First-principles data

HSE06 at r2SCAN's lattice predicts that the hydrogen–vacancy complex (Hᵢ–V_Ga) in gallium arsenide (-2 charge state, C_3v configuration) has a H–As bond length at the defect (64-site supercell, single k-point) of 1.512 angstrom.